Computed values

Formula	Space group	System	Method	Remark	Calculated band gap [eV]
Rb3K2LiBi2	R-3m	-	WC	doubtful: the gap is so narrow that the bands may be crossed or inverted	0.12
Ti2SiCrC4	P3m1	on the lattice of Ti2SiMoC4	TPSS	-	0.00